DFT results

formula; symmetry; functional; V/N [A^3/atom]
Mg5TeSe2S2; I-4m2; r2SCAN+rVV10; 25.9
triclinic CuPt7Sn8Te8; P1, No. 1; r2SCAN+rVV10; 23.1